formula, case, method, remark, "EB(O 1s) − ⟨EB(O 1s, defect-free film)⟩ [eV]"
InGaZnO4 with an amorphous structure, "O atom (neighbours Ga at 1.87 Å (which has 4 O), In at 2.16 Å (5 O), In at 2.21 Å (5 O), In at 2.36 Å (5 O); 2.32 Å from the defect) at interstitial H (charge -1; as H on metal; nearest metals In at 2.1 Å, In at 2.1 Å, Zn at 2.7 Å, Ga at 2.7 Å and In at 2.7 Å)", HSE06 ΔSCF on r2SCAN geometries, "not checked against measurements; a learned potential made the glass; usually not the lowest form at this charge; without the cell's charged background, about 0.2 eV higher per unit of positive charge", -0.04